DFT results

formula; space group; functional; D(E) averaged from about 0.4 eV below to about 0.4 eV above E_F [states/eV per atom]; spin polarisation near the Fermi level [%]; maximum site-projected spin moment [μ_B]
orthorhombic iridium iron bismuth oxide IrFeBi₂O₈; Cmmm; DFT (LDA); 0.625; -22.97; 3.295